Compound	Symmetry	System	Functional	γ_surf [J/m^2]
orthorhombic PtSi	Pnma	(100) surface, 8.4 Å film	PET-MAD-S 1.6 (machine-learned potential)	1.52